DFT results

Crystal, Space group, Case, Method, Remark, Result
trigonal S4 Se4 V1 W3, P3m1, "neutral vacancy on the sulfur sublattice (site 2 of 4), 36-atom supercell", r²SCAN+D3(BJ), -, mean outward shift of the defect site's first shell of neighbours 0.438 Å; largest shift of a host atom 1.699 Å
hexagonal Au6 Ba2 Sr1 (10-10), P6/mmm, 7.1 Å thick, r2SCAN, -, surface energy 0.74 J/m²
orthorhombic Cd1 Ge1 O4 Zn1, Imma, "antimony substitutional on zinc, substituted fraction x = 1/4", PBEsol, -, substitution energy 2.50 eV
monoclinic I5 In2 Tl3 (100), C2/m, 14.0 Å thick, MS-B86bl, "doubtful: the cells may differ in a second way, such as a distortion that only some of them made, so their differences needn't come from the stated change", electron affinity 3.00 eV